Calculated properties

Task: estimate the r2SCAN with spin-orbit coupling result for Hg₂GeSe₄ [I4̄].
Answer: signed inversion gap at the r2SCAN level (positive if normal, negative if inverted) 0.77 eV